[HSE06-D3(BJ)//r2SCAN+rVV10 with a ωB97M-V cluster correction] α-cristobalite SiO2(101) with 4.9 single silanols per nm², etch step (*NH)SiF(CH3)2 + HF(g) → *NH2 + SiF2(CH3)2(g) (HF breaking the last Si-N back bond), 1.63 nm² cell (remark: not checked against measurements): ΔE_ads prior to reaction (< 0 when bound) = -0.31 eV, reaction energy from separated reactants to separated products = -0.49 eV, reaction energy ΔEr (free reactants to adsorbed products, desorption excluded) = -0.97 eV, desorption energy of the gas-phase product = 0.48 eV